Calculated properties

- hexagonal Ti₆AlSiC₄ [P6̄m2]: DFT (PBEsol) resistivity at 300 K 23.5 μΩ cm
- tetragonal TaPt [P4/mmm]: DFT (PBEsol) resistivity at 300 K 9.9 μΩ cm
- TiIn3 [I4/mmm]: r2SCAN meta-GGA resistivity at 300 K 17.2 μΩ cm
- TaVMo2 [Cmmm]: r2SCAN meta-GGA resistivity at 300 K 8.7 μΩ cm
- Mg2NbIn [P4/mmm]: DFT (PBEsol) resistivity at 300 K 12.3 μΩ cm
- tetragonal CaRuCoAs₂ [I4̄m2]: DFT (PBEsol) resistivity at 300 K 49.8 μΩ cm
- tetragonal Nb₂Al₃ [P4/m], on the lattice of Zr2Al3: DFT (PBEsol) resistivity at 300 K 52.8 μΩ cm
- tetragonal SrRuSi₃ [I4mm]: DFT (PBEsol) resistivity at 300 K 28.4 μΩ cm